Simulation summary

When ordered Ba₀.₈Sr₀.₂ZrO₃ (space group Cmmm) (+0.75% biaxial strain in the (001) plane) is calculated with rigid-ion Morse (force field), the total energy per atom referenced to zero strain is 2.148 meV/atom and the ⟨σ_∥⟩ (tension positive) is 3.050 GPa.
When H₂SO₄ (sulphuric acid) (space group P2₁2₁2₁) is calculated with LDA, the electron band mass is 0.52 m₀.
When SnGeS2 (space group P4/mmm) is calculated with GGA-PBEsol (remark: without LO-TO splitting), the highest optical phonon frequency at Γ is 171 cm-1.
We ran GGA-PBEsol on a sheet of BiSb5Se9 (+1.6% uniaxial strain in its plane, at right angles to a shortest lattice vector) and found that its electron band mass is 0.11 m₀.
We ran GGA-PBEsol on ordered Mg₀.₅Zn₀.₅O (space group Cm) (+1% biaxial strain in the (010) plane) and found that its calculated energy band gap is 1.69 eV. In the lab, Mg0.5Zn0.5O (alloy) shows a band gap of 4.5 eV (film).
We ran LDA on CoRuMoNb (space group Pmmm) (-1.2% biaxial strain in the (001) plane) and found that its electronic density of states near the Fermi level (within about 0.2 eV) is 1.053 states/eV per atom and its ⟨v_F⟩ is 4.401 10⁵ m/s.
When HgCdSeTe (space group R3m) is calculated with GGA-PBEsol, the formation energy is -0.31 eV per atom.
When magnetite (triiron tetraoxide) (space group Fd-3m) is calculated with GGA-PBE (remark: not the ground state), the magnetic moment per atom is 1.93 μ_B/atom. Experiment gives Fe3O4 (Fd-3m) a saturation moment per atom of 0.586 μB (inverse spinel, low temperature).